clean (110) surface of tungsten, bis(tert-butylimido)bis(dimethylamido)molybdenum adsorbed on a full inhibitor layer of butanethiol (bound by BuSH → C4H9S* + ½ H2; 6.1 per nm²), less one molecule per cell,, 1.48 nm² slab cell, gas phase at 10 Pa
functional: transition-state theory on rev-vdW-DF2//r2SCAN+rVV10
remark: not checked against measurements; the reference layer relaxed to a lower form; with estimated vibrations
log10 θ_mol,eq (fractional, non-reactive) at 250 °C: -10.2

a-Al2O3 with a surface OH coverage of 7.2 per nm², reaction MoF6 → MoF5* + F* at a full inhibitor layer of butylphosphonic acid (bound by BuPO3H2 + OH* → PC4H10O3* + H2O; 5.4 per nm²), 1.11 nm² slab cell, gas phase at 10 Pa
functional: transition-state theory on HSE06-D3(BJ)//r2SCAN+rVV10
remark: not checked against measurements; from a constrained structure, not a true saddle; one patch of a glass that a learned potential made; the final products' energy is unknown; the reference layer relaxed to a lower form; the slab has a lower form; with estimated vibrations
log10(net TOF / s⁻¹) at 250 °C, without competing reactions: -55.7
log10(net TOF / s⁻¹) at 400 °C, without competing reactions: -43.6
log10(net TOF / s⁻¹) at 550 °C, without competing reactions: -35.9

β-Si3N4(0001) with 6.0 OH and 6.0 NH per nm², carrying the product of O-H* + Ru(PhEt)(Et-chd) → O-Ru(PhEt)(Et-chd·H)*, reaction Ru(PhEt)(Et-chd·H)* + H2 → Ru(Et-chd·H)(H2)* + PhEt (with further changes of bonds), 1.50 nm² cell, gas at 10 Pa
functional: transition-state theory on r2SCAN+rVV10
remark: not checked against measurements; a lower path may exist; from a constrained structure, not a true saddle; other bonds change too; the ligand could probably leave far faster unaided; the slab has a lower form; with estimated vibrations
log10(net TOF / s⁻¹) at 150 °C, without competing reactions: -10.1
log10(net TOF / s⁻¹) at 250 °C, without competing reactions: -7.6
log10(net TOF / s⁻¹) at 350 °C, without competing reactions: -5.9
log10(net TOF / s⁻¹) at 450 °C, without competing reactions: -4.7

clean (0001) surface of ruthenium, H2O adsorbed on a full inhibitor layer of methanethiol (bound by MeSH → CH3S* + ½ H2; 6.3 per nm²), in-plane cell area 1.57 nm²
functional: RPBE//r2SCAN+rVV10
remark: r2SCAN+rVV10 missed its lab check on layers' densities and losses
ΔE_ads for the molecularly adsorbed state (negative = stable): -0.02 eV

bare TiN(100) surface, reaction MoCl5 → MoCl4* + Cl* at a full inhibitor layer of 1,3-diisopropylimidazol-2-ylidene (bound by IiPr → C9H15N2* + ½ H2; 1.7 per nm²), less one molecule per cell,, 1.78 nm² slab cell, gas phase at 10 Pa
functional: transition-state theory on r2SCAN+rVV10
remark: not checked against measurements; its electronic state is in doubt; with estimated vibrations
Arrhenius activation energy of the reaction from the adsorbed state at 400 °C: 0.92 eV
log10 A (s⁻¹), reaction from the adsorbed state, 400 °C: 13.2
base-10 logarithm of the unimolecular rate constant from the adsorbed state in s⁻¹ at 400 °C: 6.4
log10 of the rate constant of the reverse reaction in s⁻¹ at 400 °C: 5.6
log10 of the one-way (forward) rate per site in s⁻¹ at 400 °C, with no reverse reaction: 4.1

bare Cu(111), RuO4 adsorbed on a full inhibitor layer of isopropanol (bound by iPrOH → C3H7O* + ½ H2; 3.4 per nm²), less one molecule per cell,, 1.48 nm² cell
functional: optB88-vdW//r2SCAN+rVV10
remark: not checked against measurements; the inhibitors move aside, over an unknown barrier
ΔE_ads for the molecularly adsorbed state (negative = stable): -2.86 eV

bare amorphous HfO2, reaction Ru(tmm)(CO)3 → Ru(tmm)(CO)2* + CO (Ru(tmm)(CO)3 = tricarbonyl(trimethylenemethane)ruthenium) at a full inhibitor layer of aniline (bound by aniline → C6H6N* + H*; 1.7 per nm²), 1.19 nm² cell
functional: ωB97M-V//r2SCAN+rVV10
remark: not checked against measurements; one patch of a glass that a learned potential made
reaction energy from the separated reactants to the adsorbed products: 0.26 eV
ΔEr for non-interacting reactants going to non-interacting products: 0.38 eV

bare TaN(100) (cubic, distorted), reaction Ru(dmbd)(CO)3 → C9H9O3Ru* + H* (by C-H scission, on the surface's metal atoms; Ru(dmbd)(CO)3 = tricarbonyl(2,3-dimethylbutadiene)ruthenium), 1.54 nm² slab cell, gas phase at 10 Pa
functional: transition-state theory on r2SCAN+rVV10
remark: this method missed its lab check on sticking probabilities; a structure isn't fully relaxed; other bonds change too; the ideal slab's distortion is peculiar to this cell; with estimated vibrations
log10 of the rate constant of the reverse reaction in s⁻¹ at 250 °C: 4.3
log10 of the fraction of impinging molecules that react at 250 °C: 0.0

a-SiO2 with a surface OH coverage of 4.1 per nm², reaction [C2H3O2]* + CoCp(CO)2 → [C2H3O2]Co(C5H5)(CO)* + CO (CoCp(CO)2 = dicarbonyl(cyclopentadienyl)cobalt) at a full inhibitor layer of acetic acid (bound by AcOH + OH* → C2H3O2* + H2O; 3.4 per nm²), less one molecule per cell,, 1.45 nm² slab cell, gas phase at 10 Pa
functional: transition-state theory on rev-vdW-DF2//r2SCAN+rVV10
remark: not checked against measurements; a structure isn't fully relaxed; one patch of a glass that a learned potential made; the slab has a lower form; with estimated vibrations
Arrhenius-form activation energy for release of the gaseous product from the surface at 250 °C: 0.20 eV
log10 of the desorption rate constant of the gaseous product in s⁻¹ at 250 °C: 12.9

bare Pt(111), reaction Ru(EtCp)(NC4H4) → Ru(EtCp)* + NC4H4* (Ru(EtCp)(NC4H4) = (ethylcyclopentadienyl)(pyrrolyl)ruthenium), 1.07 nm² cell
functional: rev-vdW-DF2//r2SCAN+rVV10
remark: r2SCAN+rVV10 missed its lab check on barriers; a lower, reacted state exists; its electronic state is in doubt
activation energy from the adsorbed state: 0.67 eV

clean (110) surface of molybdenum, reaction Ru(acac)2(CO)2 → Ru(acac)(CO)2* + acac* (Ru(acac)2(CO)2 = bis(acetylacetonato)dicarbonylruthenium), 1.54 nm² slab cell, gas phase at 10 Pa
functional: transition-state theory on optB88-vdW//r2SCAN+rVV10
remark: r2SCAN+rVV10 missed its lab check on sticking probabilities; a higher saddle may lie on the way; a lower path may exist; a structure isn't fully relaxed; an unconfirmed saddle; the saddle may be that of another motion; with estimated vibrations
log10 of the rate constant of the reverse reaction in s⁻¹ at 250 °C: 4.0
log10 of the fraction of impinging molecules that react at 250 °C: 0.0

dimerized Si(100)-(2×1) surface saturated with one H atom per dimer atom, reaction Si-H* + MoO2Cl2 → Si-(MoO2Cl2·H)*, 1.18 nm² slab cell, gas phase at 10 Pa
functional: transition-state theory on optB88-vdW//r2SCAN+rVV10
remark: r2SCAN+rVV10 missed its lab check on sticking probabilities; a lower, reacted state exists; the product can fall back, so it assumes a further step that takes 1 s; with estimated vibrations
log10(net TOF / s⁻¹) at 150 °C, without competing reactions: -6.3
log10(net TOF / s⁻¹) at 250 °C, without competing reactions: -7.7
log10(net TOF / s⁻¹) at 350 °C, without competing reactions: -8.7
log10(net TOF / s⁻¹) at 450 °C, without competing reactions: -9.3

bare Mo(110) versus α-cristobalite SiO2(101) with 4.9 Si-H per nm², initial uptake of bis(ethylbenzene)molybdenum with no inhibitor, precursor partial pressure 10 Pa
functional: transition-state theory on rev-vdW-DF2//r2SCAN+rVV10 (no better than guessing on published processes)
remark: this method missed its lab check on sticking probabilities; first steps on ideal surfaces, not a film's selectivity; the limits are for a further step that takes 1 s or no time; this approach missed its lab check on selectivity; uptake on H-terminated cristobalite is rough; uptake on Mo(110) may be too high
lower-bound estimate of lg[R(Mo(110))/R(H-terminated cristobalite)], T = 150 °C: 19.2
lower-bound estimate of lg[R(Mo(110))/R(H-terminated cristobalite)], T = 250 °C: 16.3
lower-bound estimate of lg[R(Mo(110))/R(H-terminated cristobalite)], T = 350 °C: 14.4
upper-bound log10 uptake-rate ratio, Mo(110) to H-terminated cristobalite, at 150 °C: 28.0
upper-bound log10 uptake-rate ratio, Mo(110) to H-terminated cristobalite, at 250 °C: 24.9
upper-bound log10 uptake-rate ratio, Mo(110) to H-terminated cristobalite, at 350 °C: 21.5

clean (111) surface of rhodium, reaction [C6H6N]* + Ru(tmm)(CO)3 → [C6H6N]Ru(tmm)(CO)2* + CO (Ru(tmm)(CO)3 = tricarbonyl(trimethylenemethane)ruthenium) at a full inhibitor layer of aniline (bound by aniline → C6H6N* + ½ H2; 3.0 per nm²), less one molecule per cell,, 0.99 nm² slab cell, gas phase at 10 Pa
functional: transition-state theory on optB88-vdW//r2SCAN+rVV10
remark: not checked against measurements; from a constrained structure, not a true saddle; its electronic state is in doubt; r2SCAN+rVV10's magnetism here may be an artefact; with estimated vibrations
Arrhenius activation energy of the reaction from the adsorbed state at 250 °C: 0.32 eV
base-10 logarithm of the unimolecular rate constant from the adsorbed state in s⁻¹ at 250 °C: 8.3
log10 of the rate constant of the reverse reaction in s⁻¹ at 250 °C: 1.5
log10 of the one-way (forward) rate per site in s⁻¹ at 250 °C, with no reverse reaction: 2.0

Si0.5Ge0.5(100), with OH on each dimer's Si and H on its Ge, on alternate sides of the row, inhibitor layer of butanethiol (bound by BuSH → C4H9S* + H*, opening a bond of the surface), 1.22 nm² cell
functional: ωB97M-V//r2SCAN+rVV10
remark: r2SCAN+rVV10 missed its lab check on layers' densities and losses; this layer may not form
ΔE per molecule added, θ = 0 → 0.8 nm⁻²: -1.07 eV

bare C54-TiSi2(001), reaction Ru(EtCp)(dmpd) → C14H19Ru* + H* (by C-H scission; Ru(EtCp)(dmpd) = (2,4-dimethylpentadienyl)(ethylcyclopentadienyl)ruthenium), 1.57 nm² cell, gas at 10 Pa
functional: transition-state theory on r2SCAN+rVV10
remark: this method missed its lab check on sticking probabilities; a higher saddle may lie on the way; the slab has a lower form; with estimated vibrations
log10 of the fraction of impinging molecules that react at 250 °C: 0.0

amorphous MoO3 with 4.1 OH per nm² (a model of molybdenum's native oxide), carrying the product of O-H* + Ru(acac)3 → O-Ru(acac)2* + Hacac, H2 adsorbed, in-plane cell area 1.46 nm²
functional: r2SCAN+rVV10
remark: one patch of a glass that a learned potential made; the precursor's own reaction is doubtful
Δμ per cell on adsorption (positive for positive end outward): 0.00 e Å
ΔE_ZPE of adsorption: 0.04 eV
entropy change on adsorption (harmonic approximation, 250 °C, 1 bar): -66 J/(mol K)

bare Mo(110) versus hydroxylated monoclinic HfO2(-111), with 2.3 terminal OH and 2.3 bridging OH per nm², initial uptake of Mo(CO)6 with no inhibitor, precursor at 10 Pa
functional: transition-state theory on r2SCAN+rVV10 (no better than guessing on published processes)
remark: this method missed its lab check on sticking probabilities; first steps on ideal surfaces, not a film's selectivity; the limits are for a further step that takes 1 s or no time; this approach missed its lab check on selectivity; uptake on Mo(110) may be too high
lower limit of log10 of the uptake rate on Mo(110) over that on crystalline HfO2 (150 °C): 2.4
lower limit of log10 of the uptake rate on Mo(110) over that on crystalline HfO2 (250 °C): 3.1
lower limit of log10 of the uptake rate on Mo(110) over that on crystalline HfO2 (350 °C): 3.5
upper limit of log10 of the uptake rate on Mo(110) over that on crystalline HfO2 (150 °C): 6.3
upper limit of log10 of the uptake rate on Mo(110) over that on crystalline HfO2 (250 °C): 8.5
upper limit of log10 of the uptake rate on Mo(110) over that on crystalline HfO2 (350 °C): 7.8

amorphous TiO2 with 4.1 OH per nm², carrying the product of O-H* + Ru(chd)(CO)3 → O-Ru(CO)3(chd·H)*, reaction Ru(CO)3(chd·H)* + H2 → Ru(CO)2(chd·H)(H2)* + CO, in-plane cell area 1.46 nm²
functional: r2SCAN+rVV10
remark: not checked against measurements; a lower path may exist; one patch of a glass that a learned potential made; the ligand could probably leave far faster unaided
activation energy from the adsorbed state: 1.43 eV
transition-state energy relative to the separated reactants: 1.29 eV

amorphous RuO2 film on Ru(0001) bearing 3.8 OH/nm² (model of the native oxide on Ru), reaction HfCp(OMe)3 → Hf(OMe)3* + C5H5* (HfCp(OMe)3 = (cyclopentadienyl)trimethoxohafnium), 1.57 nm² slab cell, gas phase at 10 Pa
functional: transition-state theory on r2SCAN+rVV10
remark: this method missed its lab check on sticking probabilities; a lower path may exist; includes a change of the surface's moments; includes a rearrangement of the surface; one patch of a glass that a learned potential made; with estimated vibrations
log10 A (s⁻¹), reaction from the adsorbed state, 250 °C: 12.5
base-10 logarithm of the unimolecular rate constant from the adsorbed state in s⁻¹ at 250 °C: -2.7

clean (0001) surface of cobalt, reaction Ru(cymene)(chd) → Ru(cymene)* + chd* (Ru(cymene)(chd) = (1,3-cyclohexadiene)(p-cymene)ruthenium), in-plane cell area 1.47 nm²
functional: optB88-vdW//r2SCAN+rVV10
remark: not checked against measurements
reaction energy before product desorption, relative to the separated reactants, with the surface annealed: -2.76 eV

Ge(100)-(2×1), with one H on each dimer atom, B2H6 adsorbed, 1.28 nm² cell
functional: r2SCAN+rVV10
Δμ per cell on adsorption (positive for positive end outward): -0.01 e Å
ΔE_ZPE of adsorption: 0.02 eV
entropy change on adsorption (harmonic approximation, 250 °C, 1 bar): -114 J/(mol K)

hydroxylated monoclinic ZrO2(-111), with 4.5 bridging OH per nm², carrying the product of Ru(acac)2(CO)2 → Ru(acac)(CO)2* + acac*, H2 adsorbed, in-plane cell area 1.33 nm²
functional: transition-state theory on optB88-vdW//r2SCAN+rVV10
remark: not checked against measurements; the precursor's own reaction is doubtful
activation energy of non-dissociative desorption at 250 °C (Arrhenius): 0.03 eV
decadic logarithm of the molecular desorption rate constant in s⁻¹ at 150 °C: 12.4
decadic logarithm of the molecular desorption rate constant in s⁻¹ at 250 °C: 12.4
decadic logarithm of the molecular desorption rate constant in s⁻¹ at 350 °C: 12.5
decadic logarithm of the molecular desorption rate constant in s⁻¹ at 450 °C: 12.5